[DFT (r2SCAN)] C1 Ta3 (R-3m), dilute limit of Al doping: solution energy of Al on the C site = 4.40 eV, heat of solution of aluminum on the carbon sublattice at the solubility limit = 5.39 eV, change in supercell volume on replacing one carbon atom with aluminum = 12.4 Å^3